{"formula": "VCu7", "sg": "Fm-3m", "xc": "MVS", "electronic DOS in a window of about ±0.2 eV centered on the Fermi energy [states/eV per atom]": 0.536, "spin polarisation of the electronic states near the Fermi level [%]": 16.62, "largest on-site spin moment [Bohr magnetons]": 2.279}
{"formula": "YSe", "sg": "Fm-3m", "case": "on the lattice of YPo", "xc": "PBEsol+SOC", "electronic DOS in a window of about ±0.2 eV centered on the Fermi energy [states/eV per atom]": 0.758, "average v_F [10⁵ m/s]": 6.072}